Compound; Symmetry; Functional; Calculated band-gap energy [eV]; measured
Sb4Te3; R-3m; HSE06 hybrid DFT; 0.0; -
ZnCa2As2; No. 72; HSE06 hybrid DFT; 0.9; -
TlO(OH); Pnma; DD-RSH-CAM with spin-orbit coupling; 2.1; -
Hf3ZnN2; No. 194; r2SCAN meta-GGA; 0.0; -
Pd2Se3; No. 59; vdW-DF3-opt2; 0.0; -
In2ZnSiN4; No. 121; HSE06 hybrid DFT; 2.1; -
monoclinic GaInO3; -; HSE06 hybrid DFT; 3.4; band gap 3.3 eV (β-Ga2O3 type, approximate)
Ga2BaAs2; No. 14; G0W0 with spin-orbit coupling; 1.8; -